Calculated properties

With r2SCAN+U, we obtain for Rb2Pu(BO3)2 in R-3m, no. 166 a field gradient Vzz (Rb) of 4.09 ×10²¹ V/m², a field gradient's asymmetry (Rb) of 0.02, a quadrupole coupling size (Rb) of 13.2 MHz, a highest NQR line (Rb) of 6.60 MHz, a field gradient Vzz (B) of 2.67 ×10²¹ V/m² and a field gradient's asymmetry (B) of 0.01.
Calculations on Y3NiGe3 in C2/m, no. 12 with r2SCAN yield a field gradient Vzz (Ni) of -2.65 ×10²¹ V/m², a field gradient's asymmetry (Ni) of 0.51, a quadrupole coupling size (Ni) of 10.4 MHz and a highest NQR line (Ni) of 5.41 MHz.
With r2SCAN+U, we obtain for β-sodium titanium(III) diphosphate a field gradient Vzz (Na) of -0.39 ×10²¹ V/m², a field gradient's asymmetry (Na) of 0.77, a quadrupole coupling size (Na) of 0.974 MHz, a highest NQR line (Na) of 0.533 MHz, a field gradient Vzz (Ti) of 6.06 ×10²¹ V/m² and a field gradient's asymmetry (Ti) of 0.04.
With r2SCAN, we obtain for LiScIn4S8 in R3m a field gradient Vzz (Li) of 0.00 ×10²¹ V/m², a field gradient Vzz (Sc) of 0.35 ×10²¹ V/m², a field gradient's asymmetry (Sc) of 0.00, a quadrupole coupling size (Sc) of 1.84 MHz and a highest NQR line (Sc) of 0.394 MHz.